Ba2HfO4 (I4/mmm)
functional: r²SCAN
bulk modulus B: 120 GPa